Calculated properties

PBE0-D3(BJ)//ωB97X-D3(BJ) predicts that the complex of TaH4I with SiH3I formed when TaH3I2 and SiH4 exchange ligands in the gas phase (multiplicity = 1) (remark: not checked against measurements) has a H_rel (298 K, separated reactants as zero) of 23.2 kJ/mol.